Computed values

compound & functional & remark & ΔE_diss(0 K) [eV] \\
\hline
TaOF⁻(g) → TaF⁻(g) + O(g) & ωB97M-V//ωB97X-D3(BJ) & not checked against measurements & 8.79 \\
WOCl2⁻(g) → WCl2⁻(g) + O(g) & ωB97M-V//ωB97X-D3(BJ) & not checked against measurements; a ground state's spin is unsure & 7.45 \\